DFT results

[a dielectric-dependent hybrid + spin-orbit coupling] interface of PbSn0.75Ti0.25O3 with SrZr0.25Sn0.75O3 grown on PrScO3(001): valence band offset (PbSn0.75Ti0.25O3 relative to SrZr0.25Sn0.75O3) = 1.114 eV, theoretical E_g(PbSn0.75Ti0.25O3) = 3.453 eV, theoretical E_g(SrZr0.25Sn0.75O3) = 5.426 eV
[r2SCAN+rVV10] FeB-type ZrGe (001) on top of chalcopyrite AgGaTe2 (110) (remark: this method failed a lab check: work of separation): work per unit area to separate the interface into two free surfaces = 1.09 J/m²
[r2SCAN] film of crystalline Pd3Re on a-Al2O3, with 2 O/nm² at the interface (remark: a learned potential made the glass): Φ_m of the separated electrode = 5.538 eV, work per unit area to separate the interface without relaxation = 1.722 J/m²
[r2SCAN] interface between V2C and InGaP2 (001): areal energy density of the interface = 1.05 J/m²
[r2SCAN+rVV10 with HSE06 band edges] cubic InP (110)/tetragonal AlInAs2 (112) [zincblende (110)], coincidence cell 2 (remark: not checked against measurements): valence band offset (InP relative to AlInAs2) = -0.23 eV, conduction band offset (InP relative to AlInAs2) = -0.25 eV
[HSE06] In_Si at the ZrSi(001)/Si(111) interface, 1.95×10¹⁴/cm² (remark: an idealized interface; the same calculation in r2SCAN failed its lab check): change in electron barrier height upon doping = 0.39 eV
[r2SCAN+rVV10] TiN(001) on WO3(−101) (monoclinic tungsten trioxide structure): interface spacing = 1.99 Å
[r2SCAN+rVV10] tetragonal LaOF (001) on top of hexagonal WN (10-10) (remark: this method missed its lab check): out-of-plane ε_∞ of the film = 3.15
[HSE06 + spin-orbit coupling] Zn0.75Cd0.25Se0.4375Te0.5625/InP on InP(110): valence band offset (Zn0.75Cd0.25Se0.4375Te0.5625 relative to InP) = 0.215 eV, theoretical E_g(Zn0.75Cd0.25Se0.4375Te0.5625) = 1.643 eV, theoretical E_g(InP) = 1.384 eV
[r2SCAN+rVV10 with dielectric-dependent hybrid r2SCAN band edges] cubic CuBr (110)/tetragonal AlInAs2 (100) [zincblende (110)], coincidence cell 3 (remark: this method missed its lab check): valence band offset (CuBr relative to AlInAs2) = -0.69 eV, conduction band offset (CuBr relative to AlInAs2) = 0.40 eV
[r2SCAN] interface between Ti2Ga and GaN (000-1): areal energy density of the interface = -0.75 J/m²
[r2SCAN+rVV10] hexagonal Zr (10-10) on top of orthorhombic Ag2BaSnSe4 (010): shortest nearest-neighbor distance across the interface = 2.63 Å, potential step due to the interface dipole = -0.64 eV